formula & case & method & average distance between the defect H atom and 2 neighboring Be atoms [angstrom] & average distance between the defect F atom and 2 neighboring Be atoms [angstrom] \\
\hline
alpha-BeO & pair made of a hydrogen interstitial and a fluorine-for-oxygen substitution, charge 0, Cs symmetry & PBEsol at r2SCAN's lattice & 1.393 & 1.573 \\